Calculated properties

Within r2SCAN, Sc$_8$Ag$_2$Zn (C2/m, No. 12) is found to have an interband ε2 (0.5 eV) of 63, an interband ε2 (0.75 eV) of 46, an interband ε2 (1 eV) of 40, an interband ε2 (1.25 eV) of 30, an interband ε2 (1.5 eV) of 23 and an interband ε2 (2 eV) of 15.
Within r2SCAN, beta-thallous nitrate is found to have an electrons per atom (filled shells, O 2p) of 4.5 and a band centre from the valence band top (filled shells, O 2p) of -3.09 eV.
Be$_2$Am$_2$GeO$_7$ (P$\bar{4}$2$_1$m, No. 113) was studied in r2SCAN (remark: One compound that might be among its lowest competing phases, Am2Ge2O7 (structure by analogy, space group P-1, with 132 atoms in its primitive cell), went uncalculated, so the energy above the hull may be too low), where its energy above hull equals 0.0 meV/atom.
Within r2SCAN+rVV10, Ba$_3$GaAs$_3$ (Pnma, No. 62) is found to have a mean Bader charge (Ba) of 1.32 e, a mean Bader charge (Ga) of 0.50 e and a mean Bader charge (As) of -1.49 e.